Computed values

MS0 run on MgTi2N [C2/m] finished: enthalpy of formation = -0.93 eV per atom
r2SCAN meta-GGA run on PdNi7 [P-6m2] finished: enthalpy of formation = 0.08 eV per atom
rev-vdW-DF2 run on MgIr2CoC [P4/mmm] finished: average volume per atom = 12.6 Å³/atom
DFT (PBEsol) run on Cu6AuSn [P-6m2] finished: compression modulus = 150 GPa